LaFe2 (Fd-3m, no. 227); hybrid DFT (HSE06); near-Fermi-level density of states (DOS, window half-width ≈ 0.4 eV) 0.644 states/eV per atom; spin polarization P close to the Fermi level -24.96 %; maximum atom-resolved spin moment 2.963 μB
Cs2KMoBrCl5 (I4mm, no. 107); DFT (LDA); direction-averaged hole mass mh (harmonic mean) 3.074 m_0; maximum atom-resolved spin moment 2.340 μB
Zn3Si2GeP6 (C2, no. 5); hybrid DFT (HSE06); direction-averaged hole mass mh (harmonic mean) 0.279 m_0; Voigt–Reuss–Hill shear modulus 56.02 GPa; Hill-averaged Young's modulus 139.1 GPa; excess enthalpy over a mechanical mixture of P-4m2 ZnGeP2 and P-4m2 ZnSiP2 -0.578 meV atom⁻¹; isotropic Poisson ratio (VRH) 0.241; longitudinal wave speed cL in a polycrystal 6.712 km/s
MgMnO2 (C2/m, no. 12), neutral vacant Mg site (Va_Mg), supercell of 32 atoms; DFT (r2SCAN); mean outward relaxation of the nearest neighbours around the defect 0.259 angstrom; largest displacement of a host atom 0.323 angstrom
TaMn2Co3 (Cmmm, no. 65); MACE-MPA-0 (machine-learned potential); volume per atom 12.8 A^3/atom
TaSiC2 (Cm, no. 8), (010) facet, film thickness 4.9 Å; r2SCAN+SOC (remark: doubtful: it includes the strain energy of another functional's geometry); surface formation energy 2.01 J/m²
Nb2TiVO8 (Cmmm, no. 65); DFT (r2SCAN); magnetic moment per atom 0.24 μ_B/atom
Ga7N2P5 (I-4m2, no. 119); MACE-MPA-0 (machine-learned potential); bulk modulus B 86 GPa